{"formula": "the aqueous cleavage of the Si-Si bond of SiF3-SiH3 (a cluster model of silicon) by HF with H3O⁺", "case": "3 further explicit waters, etchant at 1 mol/L, its parts already together, associative path", "xc": "r²SCAN-D4/SMD//B3LYP-D4", "remark": "this method missed its lab check", "complexation free energy at 25 °C (reactant complex minus separated reactants) [kJ mol⁻¹]": 27.0, "ΔG‡(TS1) vs. separated reactants (Si–F formation + H transfer, 25 °C) [kJ mol⁻¹]": 36.5, "Gibbs free energy of the intermediate (adduct) relative to the separated reactants at 25 °C [kJ mol⁻¹]": 39.6, "free energy of the second transition state (Si–Si bond breaking with hydrogen transfer) with respect to the isolated reactants at 25 °C [kJ mol⁻¹]": 130.1, "Gibbs free energy of the product complex relative to the separated reactants at 25 °C [kJ mol⁻¹]": -75.9}
{"formula": "clean monoclinic HfO₂(001) surface", "case": "surface Hf atom (bonded to 6 O and H; 1.2 Å below the adsorbate-free surface's top heavy atom) beside intact adsorbed trisilylamine, θ = 0.95 nm⁻²", "xc": "PBEsol ΔSCF on r²SCAN+rVV10 geometries", "remark": "its lab check passed, but had no case like this; the surface is metastable, as it has a lower form; its calibration, in a metal, may not carry over; at best metastable, as a reacted form is lower; a bond of the surface opens; less sure for a transition metal in a compound", "Hf 4f7/2 BE (vs. E_vac of the adsorbate-free surface, one-point calibration to experiment) [eV]": 21.81}
{"formula": "wurtzite ZnO", "sg": "P63mc", "case": "vanadium (V, which isn't a vacancy) on Zn's site, net spin 1 μB at charge +2 and 2 μB at charge +1", "xc": "HSE06", "offset ΔQ of the potential energy curve minima for charge states +2 and +1 [amu^½ Å]": 1.65, "ΔR_max between charge states +2 and +1 [Å]": 0.12}
{"formula": "sapphire (aluminium oxide)", "case": "N replacing O adjacent to Mg replacing Al (NO–MgAl), charge state +3, total spin 1/2, approximate point group C1", "xc": "DD-PBE0 on HSE06 geometries", "total aluminum spin population [electrons]": 0.03, "total magnesium spin population [electrons]": 0.01, "total nitrogen spin population [electrons]": 0.67, "total oxygen spin population [electrons]": 0.30}
{"formula": "SiH₃(NiPr₂) adsorbate on F-modified α-cristobalite SiO₂(101) (F: 4.9 nm⁻²)", "case": "molecular adsorption, coverage 0.61 nm⁻²", "xc": "r²SCAN+rVV10", "remark": "not checked against measurements", "adsorption energy E_ads (negative = exothermic) [eV]": -0.48}
{"formula": "TiB₂ (titanium diboride)", "sg": "P6/mmm", "case": "diffusion of interstitial Mn", "xc": "optB86b-vdW on r²SCAN geometries", "remark": "not checked against measurements", "migration barrier within the (001) plane [eV]": 0.38, "upper bound on the 3D migration barrier [eV]": 1.98}
{"formula": "SiHCl₃ adsorbate on the Si termination of Mo₃Si(110) with an existing PF₃ adlayer (3.7 PF₃ nm⁻²)", "case": "slab area 1.35 × 10⁻¹⁴ cm² per cell", "xc": "rev-vdW-DF2", "remark": "this method missed its lab check on clean surfaces", "E_ads (negative if bound) [eV]": -0.55}
{"formula": "TaSi2", "sg": "P6222", "case": "free-standing 1 nm diameter [0001] nanowire, 36 atoms per repeat, as Ta12Si24", "xc": "r2SCAN", "remark": "this method missed its lab check on elements' work functions; partly reconstructed from the ideal cut", "work function Φ [eV]": 4.53}
{"formula": "HfZrO₄ (HZO)", "sg": "Pc", "case": "Ti replacing Hf adjacent to Al replacing Zr (TiHf–AlZr), polar orthorhombic phase, Hf and Zr in alternate (001) planes, charge 0, spin 1/2, about C1 symmetry, nucleus: Zr with 7 O at 2.03 to 2.30 Å, 3.69 Å from the atom with the most spin", "xc": "DD-PBE0 on HSE06 geometries", "remark": "a lower, rearranged state exists; the sign means little, as η is near 1", "e²qQ/h (⁹¹Zr) [MHz]": 20.3}
{"formula": "reaction CO* → C* + O* on Si-terminated ZrSi2(021) (axes c < a < b)", "xc": "RPBE//rev-vdW-DF2", "remark": "not checked against measurements", "reaction energy at infinite separation of the adsorbed species [eV]": -1.42}
{"formula": "gallium zinc oxide (amorphous, 1 Ga per 1 Zn)", "case": "O atom (of those within 4 Å) whose 1s level changes most at an O vacancy (charge 0)", "xc": "HSE06 on r²SCAN geometries", "remark": "such values missed their lab check; a learned potential made the glass; some sites include a lasting rearrangement of the glass", "size of the quadrupole coupling C_Q of ¹⁷O, mean over the 4 sites where it's bonded to 3 Ga [MHz]": 5.74, "average absolute ¹⁷O quadrupole coupling constant C_Q for the 6 sites where O is bonded to 1 Ga and 2 Zn [MHz]": 5.17, "average absolute ¹⁷O quadrupole coupling constant C_Q for the 5 sites where O is bonded to 1 Ga and 3 Zn [MHz]": 2.98}
{"formula": "reaction of WCl₆ gas with 3 HCOOH gas to form solid tungsten, 3 CO₂(g) and 6 HCl(g)", "xc": "ωB97M-V with measured sublimation enthalpies", "remark": "this method missed its lab check", "reaction enthalpy at 298 K [eV]": -0.75}
{"formula": "low-density a-InGaZnO₄ model with ρ = 5.53 g·cm⁻³", "case": "Ga atom (bonded to 5 O; 3.34 Å from the defect) at two interstitial H from a split H2 (charge 0; as one H on metal and a hydroxyl; the metals nearest to either H are Zn at 1.7 Å, Zn at 1.7 Å, Zn at 2.3 Å, Ga at 2.4 Å and Ga at 2.6 Å)", "xc": "r2SCAN", "remark": "not checked against measurements; a learned potential made the glass; with the core hole its sign may differ", "Ga 1s binding energy shift in the initial-state approximation, relative to the Ga mean in the pristine film [eV]": -0.24, "initial-state ΔBE(Ga 1s) vs. the same atom without the defect [eV]": -0.02}
{"formula": "[V(H₂O)₆]³⁺(aq) + C₆H₄O₂²⁻(aq) ⇌ [V(C₆H₄O₂)(H₂O)₄]⁺(aq) + 2 H₂O", "case": "ligand, in any protonation state: catecholate", "xc": "ωB97M-V/SMD//B3LYP-D4 with 12 explicit outer waters", "remark": "this method missed its lab check; the method's mean absolute error on like measurements is 2.5 log units", "log10 of the complex formation constant at 25 °C": 23.6, "ΔG°_rxn(25 °C) [kJ mol⁻¹]": -134.9}
{"formula": "h-BN", "sg": "P63/mmc", "case": "vacancy of B, net spin 2 μB at charge -1 and 1 μB at charge -2", "xc": "HISS", "remark": "this method missed its lab check", "ε(1-/2-) − Ev [eV]": 4.47, "Ec − ε(1-/2-) [eV]": 1.79}
{"formula": "clean MgO(100) surface", "case": "ordered monolayer of the phosphonic acid C4H11O3P (R-PO(OH)2 → RPO3H* + H*, R = butyl, H* on a surface anion), 3.25 molecules/nm², 2 per cell", "xc": "BEEF-vdW on rev-vdW-DF2 geometries", "remark": "not checked against measurements", "reaction energy per molecule relative to the uncoated surface and gas-phase molecules (negative = favorable) [eV]": -2.20}